Formula; Space group; Theory; Result
Ag₂Se₄W; I4̄2m; full matrix elements in PBEsol, on HSE06's bands; electron mobility calculated with full electron–phonon matrix elements 170 cm2/V·s
lithium ruthenate; C2/m; time-dependent r²SCAN; energy of the dominant peak in the electron energy-loss spectrum from time-dependent DFT 25.2 eV